Computed values

Q: What does DFT-PBEsol give for Na2Mg2PSb (P4mm)?
A: The incompressibility is 33 GPa.

Task: estimate the rVV10 result for Zr3Se4Te2 (P-3m1).
Answer: incompressibility 32 GPa